[DD-RSH-CAM] yttrium aluminum nitride YAl3N4 in Cm, #8, B on the Y site, chemically ordered alloy (remark: a charge may not be stable): (2+/+) defect level above the top of the valence band = 1.43 eV, (2+/+) defect level below the bottom of the conduction band = 2.83 eV, (+/0) defect level above the top of the valence band = 1.54 eV, (+/0) defect level below the bottom of the conduction band = 2.73 eV
[LAK ΔSCF on r2SCAN geometries] amorphous 2:1:2 indium-gallium-zinc oxide, In atom (with a share of the trapped electrons; neighbours O at 2.15, 2.15, 2.17 and 2.20 Å; nearest metal Zn at 2.73 Å; 1.88 Å from the defect) at an O vacancy (charge 0; the missing O was bonded to 1 In, 1 Ga and 2 Zn; nearest metals Zn at 1.5 Å, Ga at 1.7 Å, In at 1.9 Å, Zn at 2.6 Å and Zn at 3.6 Å) (remark: not checked against measurements; a learned potential made the glass): In 3d core-level binding energy shift relative to the In average in the defect-free film = -0.19 eV
[harmonic transition-state theory on optB88-vdW//rev-vdW-DF2] scission of surface-bound CNH2 into surface-bound NH2 and a carbon adatom on the Al termination of Al3Ta(110) (remark: the same calculation in rev-vdW-DF2 missed its lab check on barriers; a lower minimum than the products' lies just after the saddle): log10 of the reverse reaction rate per site in s⁻¹ at unit coverages and 300 °C = 0.5
[DFT (r2SCAN)] Pt in Fm-3m, #225, hafnium on a platinum site at a coherent twin boundary (CTB) on (111): Bader charge of Hf at the site nearest the fault plane = 2.00 e, nearest-neighbor distance of Hf on the site nearest the fault plane = 2.781 angstrom, Q_Bader(Hf), far from the fault = 2.00 e, distance between Hf and its closest neighboring atom, far from the fault = 2.774 angstrom, ΔV_rel at a site remote from the fault plane = 3.5 Å3